Calculated properties

crystal & symmetry & system & theory & remark & result \\
\hline
V6CrMo4In & Imm2 & - & HSE12s & doubtful: it includes the strain energy of another functional's geometry & E$_{mix}$ (ref. V$_{6}$Cr$_{5}$In and V$_{6}$Mo$_{5}$In, both Immm) 19.46 meV/atom \\
trigonal Ru$_{2}$CoAl$_{3}$(11$\bar{2}$0) surface & P$\bar{3}$m1, #164 & 10.4-Å-thick slab & r2SCAN & doubtful & theoretical band gap 0.0 eV \\
Y2Ni2Sn & Immm & - & r2SCAN+rVV10 & - & formation energy from the elements -0.6 eV/atom \\
Ba2Pd4GaSb3 & P-4m2 & neutral Ga-on-Sb antisite (4-fold site), 30-atom cell, from the pure elements & PBEsol & - & energy of formation 0.4 eV \\
MoRu$_{2}$Al & - & (110)-oriented slab, thickness ≈ 8 Å, Co substituted for the outermost Ru & HSE06 & - & theoretical band gap 0.0 eV \\
In3Al2N2P3 & R3m & (11-20) surface, 7.6 Å film & optB88-vdW & - & CBM depth below vacuum 4.6 eV \\
chalcopyrite silver thiogallate & I$\bar{4}$2d, #122 & Ag-site Te, 10% Te-doped & PBEsol & - & net spin magnetisation per cell 1 Bohr magnetons; largest on-site spin moment 0.324 Bohr magnetons \\
2H-niobium disulfide & - & S-site Ge, 25% Ge-doped & MS2 & - & near-Fermi-level density of states (DOS, window half-width ≈ 0.4 eV) 0.503 states/eV per atom \\
tetragonal MgNi$_{2}$Si$_{2}$ & I4/mmm, #139 & - & HSE06 & doubtful: it includes the strain energy of another functional's geometry & formation energy from the elements -0.4 eV/atom \\
monoclinic Bi$_{3}$TeSe$_{3}$(010) surface & P2$_{1}$/m, #11 & 8.1-Å-thick slab & r2SCAN & - & IP 4.9 eV \\
hexagonal BaPdIn & P$\bar{6}$2m, #189 & - & optB88-vdW & - & near-Fermi-level density of states (DOS, window half-width ≈ 0.2 eV) 0.621 states/eV per atom \\
monoclinic Cu$_{2}$RhSe$_{4}$ & P2/m, #10 & - & PBEsol & - & cell volume per atom 18 Å³ per atom \\
tetragonal ordered InP$_{0.25}$As$_{0.5}$Sb$_{0.25}$ & I$\bar{4}$2m, #121 & - & HSE06 & - & theoretical E$_{g}$ (direct) 0.475 eV; orientationally averaged effective hole mass (harmonic average) 0.080 m_0 \\
monoclinic SrYCuS$_{3}$(010) surface & P2$_{1}$/m, #11 & 3.9-Å-thick slab & r2SCAN+D3(BJ) & - & CBM depth below vacuum 2.7 eV \\
Mg2Hf2Ti & I4/mmm & - & r2SCAN & - & cell length a 3.022 Å; unit cell dimension c 23.25 Å \\
orthorhombic WRhPt & Imm2, #44 & - & r2SCAN & - & cell length a 2.745 Å; cell length b 3.875 Å; unit cell dimension c 8.314 Å; density 18.10 g/cc; mean nearest-neighbour distance 2.716 Å; shortest nearest-neighbor distance 2.715 Å \\